Calculated properties

polar orthorhombic Hf0.5Zr0.5O2 (space group Pca2₁), biaxially strained (0%) (111) film, one Hf16Zr16O64 special quasi-random supercell, monodomain state, direction 1 the long axis and direction 3 the polar axis, with P measured from fluorite
functional: r2SCAN+rVV10
remark: not checked against measurements
piezoelectric constant e33: -1.51 C/m²
piezoelectric constant e31: -1.60 C/m²
piezoelectric constant e32: -1.65 C/m²
piezoelectric constant e15: -0.24 C/m²
piezoelectric constant e24: 0.68 C/m²